First-principles data

CaMn2O4-type trimanganese tetroxide by DFT-r2SCAN => elastic shear modulus 63 GPa, elastic modulus 168 GPa
Ba₂MnO₄ (I4/mmm, tetragonal) by DFT-r2SCAN => V/N 14.6 A^3/atom